DFT results

- bare, unpassivated (0001) surface of the α polymorph of Al2O3, surface Al atom (bonded to 3 O, and to F of the adsorbate; 0.2 Å above the adsorbate-free surface's top heavy atom) beside intact adsorbed CF3COOH, surface concentration Γ = 0.73 nm⁻²: r2SCAN ΔSCF on r2SCAN+rVV10 geometries (remark: its lab check passed, but had no case like this; its calibration, in a metal, may not carry over; at best metastable, as a reacted form is lower; a bond of the surface opens) core-level Al 2p3/2 binding energy (from the vacuum level of the adsorbate-free surface, calibrated to one measured line) 78.97 eV